Calculations on Zr/Mo(100) (single adatom) with RPBE (remark: the same calculation in r2SCAN+rVV10 missed its lab check on barriers) yield a ΔE_hop, easy direction of 0.807 eV.